Computed values

[r2SCAN meta-GGA] orthorhombic FeNiSi (Pnma): volume = 11 Å^3/atom